First-principles data

a free-standing (001) film of 6 cation layers cut from monoclinic (P21/c) ZrO2, 2×1 cell, bare, doped with 2 Al for Zr and 1 O vacancy per 54 Å² cell, dopants in the middle layers by r2SCAN+rVV10 (remark: not checked against measurements; the doped film is only metastable) => reaction energy for Al doping from corundum with monoclinic ZrO2 as the by-product 1.216 eV per Al, size of the change in the vacuum-level discontinuity caused by doping 0.01 eV